Computed values

Calculations on an excess La atom in non-crystalline MgAl2O4 (charge state +1, averaged over the lowest-energy site in each cell) with r2SCAN meta-GGA (remark: this method missed its lab check; a learned potential made the glass; charge or spin leaves the guest in some cells) yield a distance from La to its nearest atom of 2.33 Å.